With DFT-r2SCAN, we obtain for CuRuO₄ (Pnc2) a G-modulus of 83 GPa and a Young modulus of 216 GPa. Calculations on LaYBi (P4/nmm) with DFT-r2SCAN yield a G-modulus of 28 GPa and a Young modulus of 71 GPa. Calculations on RbNaO (P4/nmm) with r2SCAN+rVV10 yield a G-modulus of 20 GPa and a Young modulus of 51 GPa. With r2SCAN+rVV10, we obtain for Y3AlC (Pm-3m) a G-modulus of 71 GPa and a Young modulus of 166 GPa.